RbLaO2 [R-3m, no. 166]; LDA; directionally averaged hole effective mass (harmonic mean): 1.129 m0
MgCd4Se2Te3 [I-4m2, no. 119], +1.5% [110] uniaxial strain, lateral dimensions fixed; LDA; directionally averaged hole effective mass (harmonic mean): 0.175 m0; strain energy E_s: 1.327 meV/atom; σ (uniaxial, tension positive): 0.919 GPa
AgSbTi2O6 [R3, no. 146], biaxially strained by -2.25% in the (0001) plane; LDA+U (remark: doubtful: it relaxed to a cell whose proportions differ from the given one's by over 8%); directionally averaged hole effective mass (harmonic mean): 1.577 m0; strain energy E_s: 8.467 meV/atom; mean biaxial stress (tension positive): -4.942 GPa
Zn6SeTe5 [P3m1, no. 156]; TASK; directionally averaged hole effective mass (harmonic mean): 0.291 m0
LiAgCl2 [R-3m], -3% uniaxial strain along [0001]; PBE+D3(BJ); directionally averaged hole effective mass (harmonic mean): 1.013 m0; strain energy E_s: 1.882 meV/atom; σ (uniaxial, tension positive): -1.028 GPa
PbCd5Se5Te [Cm, no. 8]; LDA; directionally averaged hole effective mass (harmonic mean): 1.065 m0
GaTe (gallium(II) telluride), two-dimensional crystal, both in-plane lattice constants changed by -0.75%; r2SCAN; directionally averaged hole effective mass (harmonic mean): 2.169 m0; strain energy E_s: 1.209 meV/atom; mean in-plane 2D stress (positive = tensile): -0.630 N/m
YInGa2N4 [I-4, no. 82]; r2SCAN; directionally averaged hole effective mass (harmonic mean): 1.299 m0
vacancy-ordered double perovskite cesium hexachlorostannate(IV); vdW-DF-cx (remark: doubtful); directionally averaged hole effective mass (harmonic mean): 1.683 m0
InGaAl2O6 [R3, no. 146]; PBE (remark: doubtful); directionally averaged hole effective mass (harmonic mean): 1.665 m0
cotunnite HfO2 [Pnma], at 3 GPa; PBEsol; directionally averaged hole effective mass (harmonic mean): 0.999 m0
SnGeSi2O8 [C2], -2.4% biaxial strain in the (100) plane; LDA; directionally averaged hole effective mass (harmonic mean): 2.317 m0; strain energy E_s: 1.486 meV/atom; mean biaxial stress (tension positive): -0.746 GPa